Q: What does HISS give for a (001)-oriented surface of Ba2NiO4 (space group I4/mmm) (12.9 Å film)?
A: The E_vac − EF is 4.40 eV.

Q: What does BLYP give for the (110) surface of Mg4La5Al (space group P4/mmm) (8.2 Å film)?
A: The E_vac − EF is 2.15 eV.

Task: estimate the r2SCAN result for a (101) film of YAuBi2 (about 8 Å thick ({112} on the underlying tetragonal axes)) (remark: doubtful: this method may have relaxed the cell to another structure than the given one).
Answer: E_vac − EF 4.02 eV

Q: What does r²SCAN+rVV10 give for a (001)-oriented surface of CoPt2 (space group I4_1/amd) (22.9 Å film)?
A: The E_vac − EF is 5.25 eV.

Q: What does HSE06 give for a (100)-oriented surface of BaRuP (space group P4/nmm) (8.1 Å film)?
A: The E_vac − EF is 3.01 eV.

Task: estimate the rMS-RPBEl result for a (001) film of BaSnBi2 (about 9 Å thick (on the ordered crystal's own axes), with Sb for the outermost Bi).
Answer: E_vac − EF 3.45 eV

Task: estimate the PBEsol result for the (10-10) surface of In2Sn7 (space group P-31m) (14.8 Å film).
Answer: E_vac − EF 4.04 eV

Q: What does r2SCAN give for the (110) surface of Hf2Ti3CN4 (space group I4mm) (4.4 Å film)?
A: The E_vac − EF is 2.94 eV.

Task: estimate the PBEsol result for a (001)-oriented surface of V3B3C (space group Cmcm) (4.4 Å film).
Answer: E_vac − EF 4.64 eV

Task: estimate the r2SCAN result for a (100) film of Ti2Nb3Ru5 (about 13 Å thick ({211} on the underlying cubic axes), with Ni for the outermost Ru).
Answer: E_vac − EF 3.93 eV

Task: estimate the HSE06 result for a (10-10)-oriented surface of PdNiCu2 (space group R-3m) (6.0 Å film) (remark: doubtful).
Answer: E_vac − EF 4.60 eV

Task: estimate the HSE06 result for the (111) surface of Zr2Ir6B (space group Fm-3m) (9.3 Å film).
Answer: E_vac − EF 5.36 eV

Q: What does r²SCAN+rVV10 give for a (110)-oriented surface of NbCr (space group Pm-3m) (4.3 Å film)?
A: The E_vac − EF is 4.52 eV.

Q: What does HSE06 give for a (100)-oriented surface of Pt7Sn3 (space group C2/m) (7.6 Å film)?
A: The E_vac − EF is 4.64 eV.

Q: What does PBEsol give for a (110)-oriented surface of Co2ZnSi (space group P4/mmm) (15.2 Å film)?
A: The E_vac − EF is 4.93 eV.

Task: estimate the PBEsol result for a slab model of the (11-20) surface of V2IrC (about 7 Å thick (on the ordered crystal's own axes)).
Answer: E_vac − EF 4.22 eV

Task: estimate the r²SCAN+rVV10 result for a (110)-oriented surface of YSc2Cu (space group Cmcm) (12.7 Å film).
Answer: E_vac − EF 3.42 eV

Task: estimate the PBEsol result for the (101) surface of V4CrIr5 (space group P4/mmm) (10.7 Å film).
Answer: E_vac − EF 4.51 eV

Task: estimate the TM result for a (100)-oriented surface of NbMoN (space group P4/nmm) (10.8 Å film).
Answer: E_vac − EF 3.80 eV

Q: What does HSE12s give for a (110)-oriented surface of BaCuGa2 (space group Cmcm) (7.8 Å film)?
A: The E_vac − EF is 3.91 eV.

Q: What does PBEsol give for the (010) surface of Mg2Au3Ag3 (space group Immm) (9.6 Å film)?
A: The E_vac − EF is 4.45 eV.

Task: estimate the PBEsol result for the (111) surface of CoPt3 (space group Pm-3m) (4.4 Å film).
Answer: E_vac − EF 5.59 eV

Q: What does HSE06+D3(BJ) give for a two-dimensional (2D) nanosheet of TaW4S8Se2 (space group Cm) (1 layer)?
A: The E_vac − EF is 5.84 eV.

Task: estimate the r²SCAN+SOC result for a (0001)-oriented surface of Mg6RhAg2 (space group P-3m1) (8.7 Å film).
Answer: E_vac − EF 3.03 eV